DFT results

When a PbTiO3/CaSnO3 heterostructure, coherently strained to (001)-oriented SrZr0.25Ti0.75O3 is calculated with a dielectric-dependent hybrid + spin-orbit coupling, the hole barrier from the first layer into the second is 1.87 eV, the calculated first layer's gap is 2.43 eV and the calculated second layer's gap is 4.97 eV.
When a GaN/Al0.875In0.125N heterostructure, coherently strained to (10−10)-oriented ZnO is calculated with HSE06 + spin-orbit coupling (remark: this method failed a lab check: barrier for holes), the hole barrier from the first layer into the second is 0.388 eV.
We ran a dielectric-dependent hybrid + spin-orbit coupling on a PbTiO3/NaSb0.75Ta0.25O3 heterostructure, coherently strained to (001)-oriented SrTiO3 and found that its hole barrier from the first layer into the second is 1.88 eV, its calculated first layer's gap is 2.41 eV and its calculated second layer's gap is 4.32 eV.
We ran a dielectric-dependent hybrid + spin-orbit coupling on LaAlO3/AgTaO3 on LSAT(001) and found that its hole barrier from the first layer into the second is -0.758 eV, its calculated first layer's gap is 5.45 eV and its calculated second layer's gap is 3.07 eV.
We ran a dielectric-dependent hybrid + spin-orbit coupling on β-In0.25Ga1.75O3/β-Al0.25In0.25Ga1.5O3 on β-Al0.25In0.25Ga1.5O3(001) (remark: this method failed a lab check: barrier for holes) and found that its hole barrier from the first layer into the second is -0.0116 eV.
When a BiInO3/AgTaO3 heterostructure, coherently strained to (001)-oriented NdScO3 is calculated with a dielectric-dependent hybrid + spin-orbit coupling, the hole barrier from the first layer into the second is 0.0314 eV, the calculated first layer's gap is 3.55 eV and the calculated second layer's gap is 3.19 eV.
When an Al0.8125Ga0.1875As0.3125P0.6875/ZnSe heterostructure, coherently strained to (110)-oriented GaAs0.6875P0.3125 is calculated with HSE06 + spin-orbit coupling, the hole barrier from the first layer into the second is 0.270 eV, the calculated first layer's gap is 2.05 eV and the calculated second layer's gap is 2.34 eV.
We ran HSE06 + spin-orbit coupling on a Ge/GaSb0.5As0.5 heterostructure, coherently strained to (110)-oriented GaAs0.8125Sb0.1875 and found that its hole barrier from the first layer into the second is 0.0821 eV, its calculated first layer's gap is 0.429 eV and its calculated second layer's gap is 0.843 eV.
We ran a dielectric-dependent hybrid + spin-orbit coupling on PbTiO3/NaTa0.5Sb0.5O3 on CaTiO3(001) and found that its hole barrier from the first layer into the second is 2.17 eV, its calculated first layer's gap is 2.17 eV and its calculated second layer's gap is 5.59 eV.
When a BiGa0.75Al0.25O3/KNb0.25Ta0.75O3 heterostructure, coherently strained to (001)-oriented SrTiO3 is calculated with a dielectric-dependent hybrid + spin-orbit coupling, the hole barrier from the first layer into the second is 0.907 eV, the calculated first layer's gap is 3.01 eV and the calculated second layer's gap is 3.55 eV.
We ran a dielectric-dependent hybrid + spin-orbit coupling on PbTiO3/NaSbO3 on Ca0.5Pb0.5Zr0.5Ge0.5O3(001) and found that its hole barrier from the first layer into the second is 1.82 eV, its calculated first layer's gap is 2.46 eV and its calculated second layer's gap is 3.12 eV.
We ran a dielectric-dependent hybrid + spin-orbit coupling on a NaSbO3/SrTi0.75Hf0.25O3 heterostructure, coherently strained to (001)-oriented SrTi0.75Hf0.25O3 and found that its hole barrier from the first layer into the second is -0.810 eV, its calculated first layer's gap is 2.94 eV and its calculated second layer's gap is 3.69 eV.
When In0.125Al0.3125Ga0.5625As/ZnSe0.8125Te0.1875 on Ge(110) is calculated with HSE06 + spin-orbit coupling, the hole barrier from the first layer into the second is 0.506 eV, the calculated first layer's gap is 1.58 eV and the calculated second layer's gap is 2.02 eV.
When Al0.625Ga0.375N/AlN on Al0.875Ga0.125N(10−10) is calculated with HSE06 + spin-orbit coupling (remark: this method failed a lab check: barrier for holes), the hole barrier from the first layer into the second is 0.373 eV.
When a Mg0.25Zn0.75Se/Al0.6875In0.3125P heterostructure, coherently strained to (110)-oriented GaAs0.6875P0.3125 is calculated with HSE06 + spin-orbit coupling, the hole barrier from the first layer into the second is -0.293 eV, the calculated first layer's gap is 2.54 eV and the calculated second layer's gap is 2.18 eV.
We ran a dielectric-dependent hybrid + spin-orbit coupling on a BiSc0.5Al0.5O3/NaSbO3 heterostructure, coherently strained to (001)-oriented SrTiO3 and found that its hole barrier from the first layer into the second is 1.67 eV, its calculated first layer's gap is 3.16 eV and its calculated second layer's gap is 3.31 eV.
When a β-Al0.25In0.5Ga1.25O3/β-In0.25Al0.75GaO3 heterostructure, coherently strained to (−201)-oriented β-Al0.25In0.25Ga1.5O3 is calculated with a dielectric-dependent hybrid + spin-orbit coupling (remark: this method failed a lab check: barrier for holes), the hole barrier from the first layer into the second is 0.263 eV.
When a CaSnO3/BiAlO3 heterostructure, coherently strained to (001)-oriented LSAT is calculated with a dielectric-dependent hybrid + spin-orbit coupling, the hole barrier from the first layer into the second is -1.27 eV, the calculated first layer's gap is 5.33 eV and the calculated second layer's gap is 2.88 eV.
When a Bi0.5La0.5LuO3/KSb0.5Ta0.5O3 heterostructure, coherently strained to (001)-oriented SrZr0.5Sn0.5O3 is calculated with a dielectric-dependent hybrid + spin-orbit coupling, the hole barrier from the first layer into the second is 1.05 eV, the calculated first layer's gap is 3.90 eV and the calculated second layer's gap is 4.33 eV.
We ran a dielectric-dependent hybrid + spin-orbit coupling on an Ag0.5K0.5NbO3/CaSnO3 heterostructure, coherently strained to (001)-oriented SrTiO3 and found that its hole barrier from the first layer into the second is 1.23 eV, its calculated first layer's gap is 2.59 eV and its calculated second layer's gap is 5.19 eV.
We ran a dielectric-dependent hybrid + spin-orbit coupling on a β-Ga2O3/β-In0.25Al0.75GaO3 heterostructure, coherently strained to (−201)-oriented β-Ga2O3 (remark: this method failed a lab check: barrier for holes) and found that its hole barrier from the first layer into the second is -0.0667 eV.
We ran a dielectric-dependent hybrid + spin-orbit coupling on β-Ga2O3/β-Al0.75Ga1.25O3 on β-Ga2O3(−201) (remark: this method failed a lab check: barrier for holes) and found that its hole barrier from the first layer into the second is 0.0873 eV.
We ran HSE06 + spin-orbit coupling on a GaN/In0.125Al0.625Ga0.25N heterostructure, coherently strained to (0001)-oriented GaN (remark: this method failed a lab check: barrier for holes) and found that its hole barrier from the first layer into the second is 0.249 eV.
When β-Al0.25In0.25Ga1.5O3/β-Al1.5In0.25Ga0.25O3 on β-Ga2O3(001) is calculated with a dielectric-dependent hybrid + spin-orbit coupling (remark: this method failed a lab check: barrier for holes), the hole barrier from the first layer into the second is 0.314 eV.
When a Ga0.75In0.25N/GaN heterostructure, coherently strained to (0001)-oriented Ga0.75In0.25N is calculated with HSE06 + spin-orbit coupling (remark: this method failed a lab check: barrier for holes), the hole barrier from the first layer into the second is 0.0796 eV.
When a β-Ga1.75Al0.25O3/β-Al0.5In0.25Ga1.25O3 heterostructure, coherently strained to (010)-oriented β-Ga2O3 is calculated with a dielectric-dependent hybrid + spin-orbit coupling (remark: this method failed a lab check: barrier for holes), the hole barrier from the first layer into the second is -0.0689 eV.
When a LaScO3/Sr0.5Pb0.5Sn0.5Ge0.5O3 heterostructure, coherently strained to (001)-oriented LaScO3 is calculated with a dielectric-dependent hybrid + spin-orbit coupling, the hole barrier from the first layer into the second is -0.410 eV, the calculated first layer's gap is 6.17 eV and the calculated second layer's gap is 2.38 eV.
We ran HSE06 + spin-orbit coupling on a Ge/GaSb0.1875As0.8125 heterostructure, coherently strained to (110)-oriented GaAs and found that its hole barrier from the first layer into the second is 0.269 eV, its calculated first layer's gap is 0.711 eV and its calculated second layer's gap is 1.04 eV.
We ran a dielectric-dependent hybrid + spin-orbit coupling on SrSnO3/Sr0.5Pb0.5ZrO3 on LaInO3(001) and found that its hole barrier from the first layer into the second is -1.38 eV, its calculated first layer's gap is 3.94 eV and its calculated second layer's gap is 4.33 eV.
When a Ga0.375Al0.625N/AlN heterostructure, coherently strained to (10−10)-oriented In0.0625Al0.9375N is calculated with HSE06 + spin-orbit coupling (remark: this method failed a lab check: barrier for holes), the hole barrier from the first layer into the second is 0.363 eV.
We ran a dielectric-dependent hybrid + spin-orbit coupling on a NaSb0.75Ta0.25O3/BiGaO3 heterostructure, coherently strained to (001)-oriented NdGaO3 and found that its hole barrier from the first layer into the second is -1.62 eV, its calculated first layer's gap is 4.58 eV and its calculated second layer's gap is 3.33 eV.
We ran a dielectric-dependent hybrid + spin-orbit coupling on PbZr0.5Ti0.5O3/KTaO3 on YLuO3(001) and found that its hole barrier from the first layer into the second is 0.889 eV, its calculated first layer's gap is 3.16 eV and its calculated second layer's gap is 3.61 eV.